Simulation summary

Li2AgZn (#123), at 6 GPa by DFT-HSE06 (remark: doubtful) -> Fermi-surface average of v_F 9.619 10⁵ m/s
AuCu3Zn4 (P4/mmm), +3% shear strain between [100] and [001] by PET-OMat-S (machine-learned potential) (remark: without LO-TO splitting) -> ω_max(Γ) 204 1/cm
SrN3Br (#11) by DFT-PBEsol -> effective mass of electrons 1.08 mₑ
BaCu2TiS3Se (#1) by DFT-r2SCAN -> a 6.175 Å, cell length b 6.262 Å, lattice parameter c 6.302 Å, mass per unit volume 4.307 g/cm³, average nearest-neighbor distance 2.418 Å
NbRuP (#216) by r2SCANh -> calculated direct gap E_g,dir 2.469 eV
CaSiN2 (calcium silicon nitride) (#122) by PET-OMAD-S (machine-learned potential) -> enthalpy of formation -1.39 eV atom⁻¹
CaAuSb (#186), +2.4% uniaxial strain along [1-100], other dimensions held by GAM (remark: doubtful: this method may have relaxed the cell to another structure than the given one) -> near-Fermi-level density of states (DOS, window half-width ≈ 0.2 eV) 0.113 states/eV per atom, E(ε) − E(0) 3.925 meV atom⁻¹, σ (uniaxial, tension positive) 2.054 GPa
FeCoB (#46) by PBEsol+DMFT -> calculated bandgap energy 0.00 eV
Li3SbSe3S (#8) by DFT-r2SCAN -> calculated bandgap energy 1.97 eV
MgCdZn2Te4 (#111) by DFT-PBEsol (remark: doubtful) -> one-third of the trace of the high-frequency dielectric tensor 8.043
Mg2AgInS4 (#8) by TPSS -> effective mass of electrons 0.20 mₑ
Ba2SbAs3Bi2 (#1) by DFT-HSE06 -> calculated bandgap energy 0.46 eV
Sb2Te2S (#12) by r2SCAN+D3(BJ) -> mean atomic volume 29.8 Å^3/atom
BeSiBi2 (#122) by DFT-PBEsol -> enthalpy of formation 0.33 eV atom⁻¹
Cr2FeAl (#47) by DFT-PBEsol (remark: doubtful) -> near-Fermi-level density of states (DOS, window half-width ≈ 0.2 eV) 0.884 states/eV per atom, Fermi-surface average of v_F 2.371 10⁵ m/s, spin polarisation of the electronic states near the Fermi level -54.93 %, max. atomic spin moment m_s 1.295 μ_B
CaRhN (#123) by DFT-HSE06 -> calculated bandgap energy 0.00 eV